DFT results

[PBE0@PBE] Si3H, freestanding sheet: calculated E_gap = 2.16 eV
[GW (G₀W₀@PBE)] Si: calculated E_gap = 1.08 eV; vs measured: band gap = 1.1 eV (bulk)